{"compound": "K2TaNbO6", "space_group": "Pm", "method": "PBEsol", "unit-cell edge length a [Å]": 3.982, "lattice constant b [Å]": 7.965, "lattice parameter c [Å]": 4.015}
{"compound": "In2GeSiO7", "space_group": "No. 8", "method": "PBE", "unit-cell edge length a [Å]": 6.719, "lattice constant b [Å]": 8.858, "lattice parameter c [Å]": 4.888}
{"compound": "GaIn3Se3S", "space_group": "No. 156", "method": "r2SCAN+D3(BJ)", "unit-cell edge length a [Å]": 3.914, "lattice parameter c [Å]": 16.62}
{"compound": "Ruddlesden-Popper TiSr2O4", "space_group": "No. 139", "system": "Sc substitutional on Ti (Sc_Ti), site fraction 1/5", "method": "PBEsol", "unit-cell edge length a [Å]": 3.913, "lattice parameter c [Å]": 12.52, "average bond length at the dopant site (6 nearest neighbors) [Å]": 2.054, "atomic volume change ΔΩ/Ω_0 [%]": 1.922}
{"compound": "Zn5Se2Te3", "space_group": "No. 8", "system": "Ga substitutional on Zn (Ga_Zn) (site 1 of 5), site fraction 1/15", "method": "PBE", "unit-cell edge length a [Å]": 7.394, "lattice constant b [Å]": 4.268, "lattice parameter c [Å]": 17.50, "average bond length at the dopant site (4 nearest neighbors) [Å]": 2.725, "atomic volume change ΔΩ/Ω_0 [%]": 1.404}
{"compound": "PdAl2", "space_group": "Fm-3m", "method": "r2SCAN", "unit-cell edge length a [Å]": 5.900}
{"compound": "L12-ordered CuAu3", "system": "Zn substitutional on Cu (Zn_Cu), site fraction 1/8", "method": "r2SCAN", "unit-cell edge length a [Å]": 4.020, "average bond length at the dopant site (12 nearest neighbors) [Å]": 2.852, "atomic volume change ΔΩ/Ω_0 [%]": 0.406}
{"compound": "IrPt2PdSi4", "space_group": "Pm", "system": "under +2% of biaxial strain in the (001) plane (on the ordered crystal's own axes)", "method": "PBE", "unit-cell edge length a [Å]": 5.670, "lattice constant b [Å]": 3.651, "lattice parameter c [Å]": 5.938}
{"compound": "rutile-type IrO2", "system": "N substitutional on O (N_O), site fraction 1/16", "method": "PBE", "unit-cell edge length a [Å]": 4.543, "lattice parameter c [Å]": 3.186, "average bond length at the dopant site (3 nearest neighbors) [Å]": 1.937, "atomic volume change ΔΩ/Ω_0 [%]": 0.003}
{"compound": "Al2NP", "space_group": "R3m", "system": "Si substituting for P, 1 in 7", "method": "PBEsol", "unit-cell edge length a [Å]": 3.398, "lattice parameter c [Å]": 17.80, "average bond length at the dopant site (4 nearest neighbors) [Å]": 2.343, "atomic volume change ΔΩ/Ω_0 [%]": -0.931}
{"compound": "CuSn4", "space_group": "Ccce", "method": "PBE", "unit-cell edge length a [Å]": 6.409, "lattice constant b [Å]": 12.05, "lattice parameter c [Å]": 6.396, "density [g/cm3]": 7.239, "mean nearest-neighbor separation [Å]": 2.806, "minimum distance between any two atoms [Å]": 2.806}
{"compound": "Cd2LaCa", "space_group": "No. 225", "method": "r2SCAN", "unit-cell edge length a [Å]": 7.749}
{"compound": "Al2AsSb", "space_group": "R3m", "method": "PBEsol", "unit-cell edge length a [Å]": 4.188, "lattice parameter c [Å]": 20.57}
{"compound": "AlIn6P3Sb4", "space_group": "No. 8", "system": "Zn substitutional on In (Zn_In) (site 4 of 6), site fraction 1/18", "method": "PBEsol", "unit-cell edge length a [Å]": 7.507, "lattice constant b [Å]": 4.329, "lattice parameter c [Å]": 25.36, "average bond length at the dopant site (4 nearest neighbors) [Å]": 2.517, "atomic volume change ΔΩ/Ω_0 [%]": -1.423}
{"compound": "zinc blende AlN", "system": "C substitutional on N (C_N), site fraction 1/27", "method": "r2SCAN", "unit-cell edge length a [Å]": 4.380, "average bond length at the dopant site (4 nearest neighbors) [Å]": 1.947, "atomic volume change ΔΩ/Ω_0 [%]": 0.715}
{"compound": "NiW", "space_group": "No. 123", "method": "PBEsol", "unit-cell edge length a [Å]": 2.652, "lattice parameter c [Å]": 3.688, "density [g/cm3]": 15.53, "mean nearest-neighbor separation [Å]": 2.630, "minimum distance between any two atoms [Å]": 2.630}